Co2MoB4 (Immm)
functional: hybrid DFT (HSE06)
remark: not checked against measurements; this method has a lower state, which isn't used
ballistic conductance per area (across the (111) plane): 0.581 ×10¹⁵ S/m²
ballistic conductance per area (mean over all planes): 0.512 ×10¹⁵ S/m²

GaPtSc (Pnma)
functional: TASK
remark: not checked against measurements
ballistic conductance per area (across the (001) plane): 0.388 ×10¹⁵ S/m²
ballistic conductance per area (across the (100) plane): 0.629 ×10¹⁵ S/m²
ballistic conductance per area (across the (010) plane): 0.514 ×10¹⁵ S/m²
ballistic conductance per area (across the (110) plane): 0.595 ×10¹⁵ S/m²
ballistic conductance per area (across the (101) plane): 0.582 ×10¹⁵ S/m²
ballistic conductance per area (across the (011) plane): 0.492 ×10¹⁵ S/m²